Simulation summary

Formula & Space group & Functional & Theoretical energy band gap [eV] \\
\hline
PbGe2SeTe2 & Immm & DFT-HSE06 & 0.76 \\
Pb4SSe2Te & Fmmm & DFT-HSE06 & 0.64 \\
MnFe3Ni12 & P4/mmm & DFT-HSE06 & 0.00 \\
LuPd3Au & P1 & vdW-DF-cx & 0.00 \\